Computed values

compound; space group; functional; remark; result
CaMg3O2S2; C2, monoclinic; r²SCAN-L; -; hole eff. mass (directional harmonic avg.) 2.869 m_e
ordered HgS0.25Se0.75; Pm, monoclinic; HISS; -; hole eff. mass (directional harmonic avg.) 0.095 m_e
magnesium cadmium zinc telluride (MgCd2Zn3Te6); P3m1, trigonal; r²SCAN; -; hole eff. mass (directional harmonic avg.) 0.337 m_e
InGa2Al2As5; Imm2; LDA; -; hole eff. mass (directional harmonic avg.) 0.110 m_e
strontium zirconium oxide (Sr6ZrO8); Fm-3m, cubic; r²SCAN; doubtful; hole eff. mass (directional harmonic avg.) 1.353 m_e
In2P2S2TeSe5; P1; r²SCAN; -; "hole eff. mass (directional harmonic avg.) 0.752 m_e; ω_max(Γ) of the simulation cell 529.6 cm⁻¹; enthalpy of mixing ΔH_mix from the P1 end members InPSSe3 and InPSTe3 5.728 meV per atom"
ZnSbS3; C2/m; optB86b-vdW; doubtful: the gap is so narrow that the bands may be inverted; hole eff. mass (directional harmonic avg.) 0.654 m_e
Ba2MgSe2I2; I4/mmm, tetragonal; LAK; -; hole eff. mass (directional harmonic avg.) 0.745 m_e
Rb3ClI2; P-3m1, trigonal; AM05; -; hole eff. mass (directional harmonic avg.) 1.515 m_e
ordered Cs0.5K0.5RbTe; P-3m1, trigonal; PBEsol; -; "hole eff. mass (directional harmonic avg.) 0.478 m_e; polycrystalline shear modulus in the Voigt-Reuss-Hill approximation 6.01 GPa; aggregate Young's modulus Y (VRH) 15.75 GPa; stiffness matrix element C11 28.53 GPa; stiffness matrix element C12 19.54 GPa"
BaSb2O4; R-3m, rhombohedral; rMGGAC; -; hole eff. mass (directional harmonic avg.) 1.504 m_e
strontium cadmium oxide (Sr2CdO3); Imm2, orthorhombic; r²SCAN; doubtful; hole eff. mass (directional harmonic avg.) 1.332 m_e